Computed values

r2SCAN predicts that a 2D sheet of CdP2SnS6 has an ionization potential of 5.73 eV. PW91 gives a sheet of MoW3S2Se6 (+1% biaxial strain in its plane) (remark: doubtful) an ionization potential of 5.53 eV. rev-vdW-DF2 predicts that a 2D sheet of GeBiSbTe4 (remark: doubtful) has an ionization potential of 4.76 eV. PBE0@PBE predicts that a 2D sheet of Sr3SO6 has an ionization potential of 5.78 eV. PBE gives a 2D sheet of Cd2AsI (remark: doubtful) an ionization potential of 4.21 eV. PBE+D3(BJ) gives a 2D sheet of CuAlI4 (ε_biax = +0.5% in plane) an ionization potential of 4.75 eV. PBEsol predicts that a 2D sheet of PtAsF (remark: doubtful) has an ionization potential of 6.09 eV. LDA predicts that a sheet of ZrS2 (+0.75% uniaxial strain along a shortest lattice vector) has an ionization potential of 6.55 eV. revPBE+SOC predicts that a sheet of Zn2PBr (-0.75% uniaxial strain along a shortest lattice vector) (remark: doubtful) has an ionization potential of 4.07 eV. PBE gives a sheet of In2SeS (remark: doubtful) an ionization potential of 6.25 eV. PW91 gives a sheet of Ga2Te2ClI (remark: doubtful) an ionization potential of 5.76 eV. PBEsol gives a sheet of SnPtS2Se2 (+2% uniaxial strain in its plane, at right angles to a shortest lattice vector) (remark: doubtful) an ionization potential of 5.40 eV. rev-vdW-DF2 gives a 2D sheet of Hf2ZrS6 (ε_biax = -2% in plane) an ionization potential of 6.39 eV. r2SCAN gives a sheet of GeBi2Te4 (+2% uniaxial strain along a shortest lattice vector, other dimensions held) (remark: doubtful) an ionization potential of 4.79 eV. PBE predicts that a 2D sheet of tungsten disulfide (ε_biax = +1% in plane) has an ionization potential of 5.66 eV. LDA predicts that a 2D sheet of gallium telluride (at the lattice parameters of GaSe) has an ionization potential of 4.54 eV. r2SCAN predicts that a 2D sheet of InGaSe2 (ε_biax = +0.75% in plane) (remark: doubtful) has an ionization potential of 6.22 eV. HSE06 gives a 2D sheet of manganese(II) iodide an ionization potential of 6.50 eV. r2SCAN gives a sheet of GeSb2SeTe3 (+4% biaxial strain in its plane) (remark: doubtful) an ionization potential of 4.93 eV. PBE+rVV10L predicts that a sheet of W2MoS6 has an ionization potential of 5.78 eV. RPBE gives a 2D sheet of gallium phosphide an ionization potential of 5.19 eV. PBE gives a sheet of MnBiSbTe4 (+2.4% biaxial strain in its plane) an ionization potential of 4.75 eV. LDA gives a 2D sheet of W2Se3Te (ε_biax = +1.6% in plane) (remark: doubtful) an ionization potential of 4.92 eV. PBE predicts that a sheet of WMoS4 (+1% biaxial strain in its plane) has an ionization potential of 5.78 eV. HSE06@PBE gives a 2D sheet of Hf3Se5S (ε_biax = +2.4% in plane) an ionization potential of 6.35 eV. PBEsol gives a sheet of MoS2 an ionization potential of 5.93 eV. PBE predicts that a 2D sheet of Sb3ScSe2Te4 (at the lattice parameters of Sb3GaSe2Te4) (remark: doubtful) has an ionization potential of 4.81 eV. HSE06@PBE gives a sheet of HgBr2 an ionization potential of 7.81 eV. PBE+D3 predicts that a 2D sheet of Sb2STe2 (ε_biax = +2.25% in plane) (remark: doubtful) has an ionization potential of 6.34 eV. HSE06 predicts that a sheet of Ga2SeS (-1% uniaxial strain along a shortest lattice vector) (remark: doubtful) has an ionization potential of 6.47 eV. PBE gives a 2D sheet of CdMgCl4 (ε_biax = +0.8% in plane) an ionization potential of 7.98 eV. LDA gives a 2D sheet of HfTiS6 (ε_biax = +2% in plane) (remark: doubtful) an ionization potential of 5.97 eV.